Calculated properties

According to DFT (PBEsol), a 2D sheet of ordered Sb2Se0.5Te2.5 has an electron affinity (EA) of 4.4 eV.
According to r2SCAN+rVV10, a 2D sheet of SeTeW (P6_3mc) (3 layers) (remark: doubtful) has an electron affinity (EA) of 3.4 eV.
According to HSE06@PBE, a 2D sheet of As2Se3 has an electron affinity (EA) of 3.5 eV.
According to DFT (PBEsol), a (11-20) slab of PbSnTe2 (R-3m) (4.5 Å film) has an electron affinity (EA) of 3.7 eV.
At the DFT (PBE) level, a (001) slab of CCsNO (Pnma) (11.2 Å film) shows an electron affinity (EA) of 1.2 eV.
At the PBE+D3(BJ) level, a (11-20) film of CdSiAs2 (about 8 Å thick (on the ordered crystal's own axes), with P for the outermost As) shows an electron affinity (EA) of 4.6 eV.
At the HSE06@PBE level, a (110) slab of MgSe2Sr (P4/mmm) (11.8 Å film) shows an electron affinity (EA) of 3.1 eV.
At the HSE06@PBE level, a (010) slab of ordered Ge0.5Sn0.5O2 (Cmmm) (10.0 Å film) shows an electron affinity (EA) of 6.3 eV.